Simulation summary

Within r2SCAN, interstitial O near the interface of SiO2 on 4H-SiC(11-20) (1.0 Å into the amorphous SiO2 from interface 2, bonded to 2 Si at charge +2, bonded to 2 Si at charge -2, Fermi level at the VBM of 4H-SiC, against O2 molecules) (remark: one site in one model; its rebonding leaves an atom further out short of a bond; not checked against measurements) is found to have an E$_f$ (q = -1) of 1.56 eV and an E$_f$ (q = -2) of 3.02 eV. The reaction Si-O + HCl → Si-Cl + H-O of one molecule with one Si-O bond in x = 1.5 composition of a-SiOₓ modeled by Si$_{44}$O$_{66}$ (attack on Si bonded to 3 O and 1 Si, at one 1.66 Å bond chosen for a low-energy TS, the leaving O linking 2 Si at 121°) was studied in PBE0-D3(BJ) on r²SCAN+rVV10 geometries (remark: the glass is a bond-switching model; a higher saddle may lie on the way), where its calculated zone-centre energy gap of the cell at the reaction's saddle point equals 4.50 eV.